With DFT (r2SCAN), we obtain for LiLaZn12 [Fm-3c] (spin-orbit: if heavy) a resistivity at 300 K of a square wire 8 nm wide in r2SCAN, with any correction for spin-orbit coupling of 72.4 μΩ cm.

With AMSET without the carriers' screening of phonons (r2SCAN's bands fitted to HSE06's, with spin-orbit coupling), we obtain for Cu<sub>4</sub>CdZnO<sub>8</sub> [P2/c, No. 13] a share of polar phonons in the pure crystal's scattering of electrons at 900 K of 99 %, a ratio of the best axis's peak power factor with electrons at 900 K by AMSET to the worst axis's at that doping of 1.2, a peak power factor with electrons at 900 K by AMSET along the best axis of 6.6 μW/(cm K²), a conductivity with 10¹⁹ electrons per cm³ at 900 K by AMSET of 4 S/cm and a mobility with 10¹⁹ electrons per cm³ at 900 K by AMSET of 2 cm²/(V s).

With DFT (r2SCAN), we obtain for Ga<sub>2</sub>WN<sub>4</sub> [R-3, No. 148] a theoretical band gap of 2.61 eV.

Calculations on CuGeAsTe [P2<sub>1</sub>/c, No. 14] with r2SCAN+rVV10, from the optical spectrum yield a plasma energy of the free electrons of 3.83 eV.